Computed values

Formula  Case  Method  Remark  Result
thermal ALD of TiSi$_2$ with Ti(C$_6$H$_6$)$_2$ precursor followed by SiH$_3$Cl co-reactant on TiSi$_2$(021) (C49 phase, Si termination, a < c < b)  doses: 10 Pa for 2 s then 100 Pa for 10 s, with 5 s purges  a mean-field microkinetic model on RPBE//rev-vdW-DF2 (worse than guessing on published processes)  this model missed its lab check; growth from the precursor alone may be false; the model has no sink for the precursor's carbon, so any that stays limits growth; some by-products' volatility is assumed; saturation is unsure, as dense layers rebuild the surface; no growth of TiSi2; that may be false, as this functional puts deposition too far uphill  net Si atom uptake per ALD cycle at 400 °C 0.013 atoms/nm²; net Ti atom uptake per ALD cycle at 400 °C 0.00 atoms/nm²
thermal ALD of ZrSi2 on Si-terminated ZrSi2(021) (axes c < a < b) from Zr(CH3)2Cp2, then SiCl4, then H2  doses: 10 Pa for 2 s then 100 Pa for 10 s then 100 Pa for 10 s, with 5 s purges  a mean-field microkinetic model on RPBE//rev-vdW-DF2 (worse than guessing on published processes)  this model missed its lab check; the model has no sink for the precursor's carbon, so any that stays limits growth; some by-products' volatility is assumed; no growth of ZrSi2; that may be false, as this functional puts deposition too far uphill  net Si atom uptake per ALD cycle at 400 °C 0.00 atoms/nm²; net Zr atom uptake per ALD cycle at 400 °C 0.00 atoms/nm²